With RPBE, we obtain for the (130) surface of Nb3GaC (Cmcm) an O adsorption energy (RPBE) of -1.98 eV.